Calculated properties

Q: What does PBEsol ΔSCF on r²SCAN+rVV10 geometries give for a surface Ru atom (bonded to H, 6 Al and 4 Ru; level with the adsorbate-free surface's top heavy atom) beside reacted HCOOH (split into CHO2 (on Al and Ru) and H (on Ru)) on clean (110) surface of RuAl (coverage 1.00 per nm²) (remark: its lab check passed, but had no case like this; other products may be lower)?
A: The Ru 3d5/2 core-level shift with respect to the substrate line is -0.07 eV.